Na2CdSiSe4 (I-42m, No. 121), neutral native Se interstitial (Se_i), 32-atom simulation cell, with respect to the elemental phases; DFT-HSE06 (remark: doubtful: it includes the strain energy of another functional's geometry); formation enthalpy: 1.39 eV
Mg4AgIn5 (P4/mmm, No. 123), (1 1 0)-oriented surface, thickness t = 6.8 Å; DFT (LDA) (remark: doubtful); N(E) within ~0.2 eV of E_F: 0.479 states/eV per atom